LaZn3N3 (space group P63/mmc); r2SCAN; bulk modulus B0 138 GPa